crystal & case & theory & result \\
\hline
gaseous BiBr2⁻ & triplet, anion of: bismuth dibromide & ωB97X-D3(BJ) & distance between the central Bi atom and a coordinating Br atom 2.821 Å; Br–Bi–Br angle 180 deg \\
gaseous BiBr3 & - & PBE0-D3(BJ) & distance from the central Bi to the ligand Br atom 2.577 Å; intrinsic atomic orbital (IAO) charge of the central Bi atom 0.95 e; q_Bader(Bi), central atom 1.35 e \\